{"compound": "Fe4Ni(100) slab", "space_group": "C2/m, no. 12", "system": "5.7 Å thick film", "method": "DFT (PBE)", "density of electronic states g(E) within roughly 0.2 eV on either side of the Fermi level [states/eV per atom]": 1.017, "spin polarization near E_F [%]": -67.49, "largest on-site spin moment [Bohr magnetons]": 2.972}
{"compound": "ScHfSi(10-10) slab", "space_group": "P6_3/mmc, no. 194", "system": "12.1 Å thick film", "method": "DFT (PBE)", "density of electronic states g(E) within roughly 0.2 eV on either side of the Fermi level [states/eV per atom]": 1.007}